{"compound": "ordered Ga₀.₈₇₅Al₀.₁₂₅As", "space_group": "F4̄3m", "system": "manganese-for-gallium substitution, ordered alloy, Wyckoff position 4a, coordinated by 4 As at an average distance of 2.46 Å", "method": "DFT (r2SCAN)", "shortest Mn–As separation, defect charge 0 [Å]": 2.46, "Mn off-site displacement, q = 0 [Å]": 0.04, "shortest Mn–As separation, defect charge -1 [Å]": 2.48, "Mn off-site displacement, q = -1 [Å]": 0.04}